a-InGaZnO4 obtained at a quenching rate of 3 K ps⁻¹, H atom (neighbours Ga at 1.58 Å (which has 4 O), Zn at 2.01 Å (4 O); nearest O at 2.41 and 2.49 Å) at interstitial H (charge -1; as H on metal; nearest metals Ga at 1.6 Å, Zn at 2.0 Å, Zn at 2.4 Å, Ga at 3.1 Å and Zn at 3.1 Å); LAK on r²SCAN geometries (remark: such values missed their lab check, which had only other elements; a learned potential made the glass; usually not the lowest form at this charge); C_Q (e²qQ/h) of ²H 0.081 MHz; electric-field-gradient (EFG) asymmetry η 0.12